| formula | space group | system | theory | result |
|---|---|---|---|---|
| zinc tungstate (ZnWO₄) | - | (001)-oriented slab, about 7 Å thick | DFT (PBE) | E_vac − E_VBM 7.59 eV |
| Cl₂CsRb | P4/mmm | - | PBE+D3(BJ) | conduction-band effective mass 0.42 m_e |